Na₇LiSe₄ (P4̄3m) / PBEsol (remark: doubtful) / hole mass (harmonic mean over directions): 0.728 m_e
BaAlGeH (P3m1), -1% biaxial strain parallel to (0001) / LDA (VWN) (remark: doubtful) / hole mass (harmonic mean over directions): 0.489 m_e
Au2S (Pn-3m), at 1 GPa / PBE / hole mass (harmonic mean over directions): 0.505 m_e
ScAlN₂ (P4̄m2), -0.75% biaxial strain parallel to (100) / GLLB-SC / hole mass (harmonic mean over directions): 2.081 m_e